Calculated properties

When AgPbF6 (P42/m) is calculated with DFT (r2SCAN), the magnetic moment per atom is 0.1 μB/atom.
When CoFe2P (I-4, #82) is calculated with DFT (r2SCAN), the magnetic moment per atom is 1.5 μB/atom.
We ran r2SCAN+rVV10 on CoCO2Br2 (I-42d) and found that its magnetic moment per atom is 0.0 μB/atom.
We ran hybrid DFT (HSE06) on CsSrI3 (cesium strontium iodide) (R-3, #148) and found that its magnetic moment per atom is 0.0 μB/atom.
When Al3Mg14Ba2 (R-3m, #166) is calculated with DFT (r2SCAN), the magnetic moment per atom is 0.0 μB/atom.
We ran DFT (r2SCAN) on Rb3VO4 (rubidium orthovanadate) (Cc, #9) and found that its magnetic moment per atom is 0.0 μB/atom.
When Ir2YP2 (P3_121, #152) is calculated with DFT (r2SCAN), the magnetic moment per atom is 0.0 μB/atom.
When Al8Co10Nb3Ge3 (P-4m2, #115) is calculated with DFT (r2SCAN), the magnetic moment per atom is 0.0 μB/atom.
When TiV2Si3 (P63/mmc) is calculated with DFT (r2SCAN), the magnetic moment per atom is 0.0 μB/atom.
We ran DFT (r2SCAN) on LuGdAsS (R3m, #160) and found that its magnetic moment per atom is 0.0 μB/atom.
When GaLiCs2P2 (Ibam, #72) is calculated with rev-vdW-DF2, the magnetic moment per atom is 0.0 μB/atom.
When Mn2CuF6 (Cc, #9) is calculated with r2SCAN+U (remark: the magnetic order is undecided), the magnetic moment per atom is 0.0 μB/atom.
We ran r2SCANh on GaZnBS4 (I-4, #82) and found that its magnetic moment per atom is 0.0 μB/atom.
We ran r2SCAN+rVV10 on AlNiMn2 (P4/mmm, #123) (remark: the magnetic order is undecided) and found that its magnetic moment per atom is 0.6 μB/atom.
We ran DFT-PBE on WLiRbO4 (P6_3, #173) and found that its magnetic moment per atom is 0.0 μB/atom.
When Ta3I7 (Cmce, #64) is calculated with rev-vdW-DF2, the magnetic moment per atom is 0.0 μB/atom.